Calculated properties

At the GGA-PBEsol level, Pb3Zn4S4 in P3m1 (wavelength: 555, thickness: 200) shows a lowest principal plasma energy of 0.14 eV, a principal plasma energy ratio ħω_p,mid/ħω_p,max of 1, a reflectivity at 555 nm of 45 %, a −ε_1/ε_2 at 555 nm of 0.00, a L* of 73 and an a* of 1.